First-principles data

According to r2SCAN, Sr2Pt(OH)2S2 (C2/m) has a density of 4.86 g/cm³, an energy above competing phases of 78 meV/atom and a cohesive energy of 4.52 eV/atom.

According to r2SCAN, the (11-21) surface of MgHf3B8 (P6/mmm) has a surface energy of 2.93 J/m2.